First-principles data

Q: What does DFT (r2SCAN) give for CaFeO3 (Pnma) (remark: the magnetic order is undecided)?
A: The magnetisation is 0.86 T, the size of the spin polarisation at Fermi level is 2 % and the lead of parallel spins over the best other order is 1 meV per magnetic atom.

Q: What does r2SCAN+U give for Ba2YFeO6 (Fm-3m)?
A: The magnetisation is 0.00 T.